Ag2HgSiSSe3 [Cm] by r2SCAN → lattice constant a 8.229 Å, lattice constant b 8.181 Å, lattice constant c 7.162 Å
TlIn5S6 [P21/m], Zn substituting for In (site 4 of 5), 1 in 20 by r2SCAN → lattice constant a 8.816 Å, lattice constant b 3.937 Å, lattice constant c 17.60 Å, mean distance from the doped site to its 4 nearest neighbours 2.446 Å, change in volume per atom -1.385 %
L12 Fe3Ge, Si incorporated on the Ge sublattice, 12.5% Si doping by PBEsol → lattice constant a 3.590 Å, mean distance from the doped site to its 12 nearest neighbours 2.518 Å, change in volume per atom -0.598 %
In3NAsSb [Imm2] by r2SCAN → lattice constant a 4.161 Å, lattice constant b 4.182 Å, lattice constant c 17.47 Å
Ga4SnSb2Te [I-42m] by r2SCAN → lattice constant a 6.170 Å, lattice constant c 12.36 Å
Si4CGe3 [Pmm2] by r2SCAN → lattice constant a 3.695 Å, lattice constant b 7.454 Å, lattice constant c 5.233 Å
Ru5Ni3 [P3m1], Cu substituting for Ru (site 2 of 5), 20% Cu by PBEsol → lattice constant a 2.626 Å, lattice constant c 16.38 Å, mean distance from the doped site to its 12 nearest neighbours 2.590 Å, change in volume per atom -1.542 %
Sn3Ge2Si7 [P3m1], Ga incorporated on the Sn sublattice (site 3 of 3), site fraction 1/9 by r2SCAN → lattice constant a 4.045 Å, lattice constant c 20.01 Å, mean distance from the doped site to its 4 nearest neighbours 2.401 Å, change in volume per atom -1.463 %
CdHgC4N4S4 [I-4], P incorporated on the S sublattice, 8.33% P doping by r2SCAN → lattice constant a 11.64 Å, lattice constant c 4.256 Å, mean distance from the doped site to its nearest neighbour 1.732 Å, change in volume per atom 0.653 %
Mo2RuAl5 [P4/mmm] by r2SCAN → lattice constant a 3.798 Å, lattice constant c 8.199 Å
Ti4CuBi2 [C2/c] by r2SCAN → lattice constant a 11.68 Å, lattice constant b 10.64 Å, lattice constant c 4.821 Å
LaRh2Cu4 [I4/mmm] by r2SCAN → lattice constant a 6.388 Å, lattice constant c 5.198 Å
Pt8Bi [C2/m] by PBEsol → lattice constant a 9.366 Å, lattice constant b 8.494 Å, lattice constant c 3.995 Å, density 20.42 g/cm³, mean distance to the nearest neighbour 2.774 Å, mean distance from Bi to its 12 nearest neighbours 2.861 Å
InGa4As4Sb [Imm2] by r2SCAN → lattice constant a 4.129 Å, lattice constant b 4.130 Å, lattice constant c 29.34 Å
HfSn4Se10 [P-3m1] by r2SCAN+D3(BJ) → lattice constant a 3.809 Å, lattice constant c 31.17 Å
BaGaBO3F2 [P63/m], Y incorporated on the Ba sublattice, site fraction 1/6 by r2SCAN → lattice constant a 4.885 Å, lattice constant c 9.664 Å, mean distance from the doped site to its 12 nearest neighbours 2.752 Å, change in volume per atom 0.334 %